First-principles data

- Ba3Se2S [P-3m1]: hybrid DFT (HSE06) electronic permittivity 4.56, refractive index 2.14, birefringence 0.002, reflectance below the gap 0.131, electronic polarisability 27.1 Å³ per formula unit
- dilead oxide carbonate [P2<sub>1</sub>2<sub>1</sub>2<sub>1</sub>, #19]: hybrid DFT (HSE06) electronic permittivity 3.91, refractive index 1.98, birefringence 0.153, reflectance below the gap 0.108, electronic polarisability 13.2 Å³ per formula unit
- Bi<sub>2</sub>Ag<sub>2</sub>O<sub>2</sub>SeS [P4mm, #99]: hybrid DFT (HSE06) electronic permittivity 9.55, refractive index 3.09, birefringence 0.154, reflectance below the gap 0.261, electronic polarisability 26.1 Å³ per formula unit
- indium orthoniobate [Pnc2, #30]: hybrid DFT (HSE06) electronic permittivity 4.53, refractive index 2.13, birefringence 0.116, reflectance below the gap 0.130, electronic polarisability 9.41 Å³ per formula unit
- lithium trititanate [P2<sub>1</sub>/m, #11]: DFT (r2SCAN) electronic permittivity 4.56, ionic permittivity 17.3, refractive index 2.14, birefringence 0.264, reflectance below the gap 0.131, electronic polarisability 16.9 Å³ per formula unit
- Ni3TeO6 [R3]: r2SCAN+U and HSE06 electronic permittivity 4.34, ionic permittivity 5.11, refractive index 2.08, birefringence 0.001, reflectance below the gap 0.124, electronic polarisability 13.1 Å³ per formula unit
- PrSr<sub>2</sub>SbO<sub>6</sub> [P2<sub>1</sub>/c, #14]: hybrid DFT (HSE06) electronic permittivity 3.63, refractive index 1.90, birefringence 0.012, reflectance below the gap 0.097, electronic polarisability 16.7 Å³ per formula unit
- HgMgO<sub>2</sub> [R-3m, #166]: DFT (r2SCAN) electronic permittivity 4.84, ionic permittivity 3.37, refractive index 2.20, birefringence 0.262, reflectance below the gap 0.141, electronic polarisability 7.14 Å³ per formula unit
- VBO<sub>4</sub> [I-4, #82]: DFT (r2SCAN) electronic permittivity 3.43, ionic permittivity 3.94, refractive index 1.85, birefringence 0.011, reflectance below the gap 0.089, electronic polarisability 8.97 Å³ per formula unit
- Ba<sub>2</sub>B<sub>10</sub>O<sub>17</sub> [P-1, #2]: hybrid DFT (HSE06) electronic permittivity 2.64, refractive index 1.63, birefringence 0.079, reflectance below the gap 0.057, electronic polarisability 26.4 Å³ per formula unit
- stannite copper cadmium germanium sulfide: DFT (r2SCAN) electronic permittivity 8.14, ionic permittivity 2.70, refractive index 2.85, birefringence 0.112, reflectance below the gap 0.231, electronic polarisability 26.6 Å³ per formula unit
- SrMnC<sub>2</sub>O<sub>6</sub> [R-3, #148]: r2SCAN+U and HSE06 electronic permittivity 2.73, ionic permittivity 8.56, refractive index 1.65, birefringence 0.186, reflectance below the gap 0.061, electronic polarisability 10.6 Å³ per formula unit
- NbBaO<sub>2</sub>N [P4mm, #99]: hybrid DFT (HSE06) electronic permittivity 5.04, refractive index 2.24, birefringence 0.070, reflectance below the gap 0.147, electronic polarisability 10.0 Å³ per formula unit
- TaHfBiO<sub>6</sub> [P-31c, #163]: DFT (r2SCAN) electronic permittivity 5.17, ionic permittivity 97.3, refractive index 2.27, birefringence 0.087, reflectance below the gap 0.151, electronic polarisability 17.2 Å³ per formula unit
- PbCo<sub>2</sub>(HPO<sub>4</sub>)(PO<sub>4</sub>)(OH)·H<sub>2</sub>O [P2<sub>1</sub>/m, #11]: hybrid DFT (HSE06) electronic permittivity 3.19, refractive index 1.78, birefringence 0.043, reflectance below the gap 0.079, electronic polarisability 19.3 Å³ per formula unit
- cubic Y<sub>3</sub>KF<sub>10</sub>: hybrid DFT (HSE06) electronic permittivity 2.26, refractive index 1.50, birefringence 0.000, reflectance below the gap 0.040, electronic polarisability 13.6 Å³ per formula unit [measured: refractive index 1.4856 (cubic, at 600 nm, 300 K)]
- La2Ag2O2TeS [P4mm]: hybrid DFT (HSE06) electronic permittivity 6.46, refractive index 2.54, birefringence 0.081, reflectance below the gap 0.189, electronic polarisability 25.4 Å³ per formula unit
- MgPdF6 [P-31c]: hybrid DFT (HSE06) electronic permittivity 2.64, refractive index 1.63, birefringence 0.002, reflectance below the gap 0.057, electronic polarisability 7.94 Å³ per formula unit
- CsNi(CN)2Br [I4/mmm]: r2SCAN and HSE06 electronic permittivity 3.14, refractive index 1.77, birefringence 0.007, reflectance below the gap 0.078, electronic polarisability 14.6 Å³ per formula unit, highest polar longitudinal frequency 2188 cm-1
- alpha-praseodymium metaborate: hybrid DFT (HSE06) electronic permittivity 3.03, refractive index 1.74, birefringence 0.095, reflectance below the gap 0.073, electronic polarisability 9.96 Å³ per formula unit
- GeSbSe [Pnna]: hybrid DFT (HSE06) electronic permittivity 9.79, refractive index 3.13, birefringence 0.322, reflectance below the gap 0.266, electronic polarisability 15.8 Å³ per formula unit
- WNa<sub>3</sub>KO<sub>5</sub> [C2/m, #12]: hybrid DFT (HSE06) electronic permittivity 2.66, refractive index 1.63, birefringence 0.101, reflectance below the gap 0.058, electronic polarisability 12.4 Å³ per formula unit
- CaNi2F6 [P-31m]: hybrid DFT (HSE06) electronic permittivity 2.21, refractive index 1.49, birefringence 0.036, reflectance below the gap 0.038, electronic polarisability 7.83 Å³ per formula unit
- ZnInF3 [Cmcm]: r2SCAN and r2SCAN+rVV10 electronic permittivity 39.1, refractive index 6.26, birefringence 8.656, reflectance below the gap 0.525, electronic polarisability 16.0 Å³ per formula unit, highest polar longitudinal frequency 455 cm-1